DFT results

crystal, case, theory, remark, H/D KIE for the forward step at 125 °C, H/D KIE for the forward step at 400 °C
a Si dangling bond (backed by two Si and one O) near the interface of HfO2/SiO2 on Si(001) (model 2), "0.5 Å into the Si from interface 4, the lower (001) face of Si against SiO2, total charge 0, reaction: Si-H → H in one of that atom's back bonds", r2SCAN + harmonic transition-state theory, one path at one site in one model; only H's modes are counted; no tunnelling; the same calculation in HSE06 missed its lab check, 1.8, 1.6